According to DFT-r2SCAN, glassy AsSe (atomic ratio As:Se = 27:73) (remark: a learned potential made the glass) has a static dielectric constant of 10.210. According to DFT-r2SCAN, glassy Sn24.6In10.5O64.9 (remark: a learned potential made the glass) has a static dielectric constant of 14.727. According to DFT-r2SCAN, glassy Ca22.6Si22.6O28.5N26.3 (remark: a learned potential made the glass) has a static dielectric constant of 11.778. According to DFT-r2SCAN, glassy Hf17.3Nb7.7Zr7.1O67.9 (remark: a learned potential made the glass) has a static dielectric constant of 20.612. According to DFT-r2SCAN, glassy Ge18.3Ti15O66.7 (remark: a learned potential made the glass) has a static dielectric constant of 11.823. According to DFT-r2SCAN, glassy Al18.9Si12.3Hf7.3O49.2N12.3 (remark: a learned potential made the glass) has a static dielectric constant of 10.231. At the DFT-r2SCAN level, glassy Si21.7Y13.9O64.3 (remark: a learned potential made the glass) shows a static dielectric constant of 8.800. At the DFT-r2SCAN level, glassy SiTeSe (atomic ratio Si:Te:Se = 8:14:78) (remark: a learned potential made the glass) shows a static dielectric constant of 11.239. At the DFT-r2SCAN level, glassy Si19.2B10.8Al6.1O63.8 (remark: a learned potential made the glass) shows a static dielectric constant of 4.003. According to DFT-r2SCAN, glassy Si21.3Ge12O66.7 (remark: a learned potential made the glass) has a static dielectric constant of 4.392. At the DFT-r2SCAN level, glassy SiN0.316 (ρ = 2.463 g/cm³) (remark: a learned potential made the glass) shows a static dielectric constant of 13.316. According to DFT-r2SCAN, amorphous Sn61In39 oxide (remark: a learned potential made the glass) has a static dielectric constant of 17.022. According to DFT-r2SCAN, amorphous Si29In20Te51 (remark: a learned potential made the glass) has a static dielectric constant of 16.536. According to DFT-r2SCAN, glassy GeSiTe (atomic ratio Ge:Si:Te = 11:23:66) (remark: a learned potential made the glass) has a static dielectric constant of 13.688. At the DFT-r2SCAN level, glassy Al19.8Ti16.8O63.4 (remark: a learned potential made the glass) shows a static dielectric constant of 16.208. According to DFT-r2SCAN, a-Zn₀.₂₈Sn₀.₂₇Ga₀.₂₄In₀.₂₁O₁.₄₉₅ (remark: a learned potential made the glass) has a static dielectric constant of 13.682. According to DFT-r2SCAN, glassy Si23.7B9.1Al6.7O39.3N21.2 (remark: a learned potential made the glass) has a static dielectric constant of 5.672. At the DFT-r2SCAN level, glassy Hf30.9Y8.2O34.1N26.8 (remark: a learned potential made the glass) shows a static dielectric constant of 23.494. According to DFT-r2SCAN, glassy Hf24Zr5.7Ti3.7O66.7 (remark: a learned potential made the glass) has a static dielectric constant of 21.546. At the DFT-r2SCAN level, glassy Zr28.5Ga5.8O65.7 (remark: a learned potential made the glass) shows a static dielectric constant of 22.311. At the DFT-r2SCAN level, amorphous Al64Na26Si10 oxide (remark: a learned potential made the glass) shows a static dielectric constant of 7.516. According to DFT-r2SCAN, glassy Si33.9Zr6.9O14.2N45 (remark: a learned potential made the glass) has a static dielectric constant of 10.042. According to DFT-r2SCAN, amorphous In20Se46S20Te14 (remark: a learned potential made the glass) has a static dielectric constant of 18.747. At the DFT-r2SCAN level, glassy Hf27.9Zr6.8La3O39.3N23.1 (remark: a learned potential made the glass) shows a static dielectric constant of 23.830.